DFT results

## amorphous InGaZnO4 with a low mass density of 4.75 g cm⁻³, O atom (neighbours Ga at 1.91 Å (which has 4 O), Zn at 2.04 Å (4 O), In at 2.19 Å (5 O), In at 2.40 Å (4 O); 2.81 Å from the defect) at interstitial H (charge -1; as H on metal; nearest metals In at 1.8 Å, Ga at 2.7 Å, Zn at 2.8 Å, Ga at 3.1 Å and In at 3.3 Å)
r2SCAN results
remark: not checked against measurements; a learned potential made the glass; usually not the lowest form at this charge; without the cell's charged background, about 0.2 eV higher per unit of positive charge; with the core hole its sign may differ
O 1s binding energy shift in the initial-state approximation, relative to the O mean in the pristine film: 0.35 eV
O 1s binding energy shift in the initial-state approximation, relative to the same atom without the defect: -0.60 eV